Calculated properties

r2SCAN+rVV10 gives the etch step (*GeCl)(*Si)2SiCl + HCl(g) → (*GeCl)(*Si)SiCl2 + *SiH (HCl breaking the Si-Si back bond) on Cl-terminated Si<sub>0.5</sub>Ge<sub>0.5</sub>(100)-(2×1) with one Cl per dimer atom (Si site with initial bond lengths Si–Cl 2.05 Å, Si–Si 2.34 and 2.36 Å, Si–Ge 2.47 Å, cleavage of the 2.36 Å bond, 1.22 nm² surface cell) (remark: one random arrangement of the alloy) a dipole change Δμ per cell along the outward surface normal (TS minus starting surface) of -0.04 e Å, a Hirshfeld charge at the saddle point on the Cl atom taking part in the reaction of -0.16 e, a Hirshfeld charge at the saddle point on the H atom taking part in the reaction of -0.04 e and an out-of-plane dipole change per cell with the reaction products still adsorbed (relative to the surface before reaction, positive outwards) of 0.02 e Å.
r2SCAN+rVV10 predicts that the etch step (*Si)2SiF2 + Br2(g) → (*Si)SiBrF2 + *SiBr (Br2 breaking the Si-Si back bond; once the site has reacted with 1 F2) on F/Si(100)-(2×1) with F-Si-Si-F dimers (lateral cell size: 1.18 nm²) has a dipole change Δμ per cell along the outward surface normal (TS minus starting surface) of -0.18 e Å and an out-of-plane dipole change per cell with the reaction products still adsorbed (relative to the surface before reaction, positive outwards) of -0.01 e Å.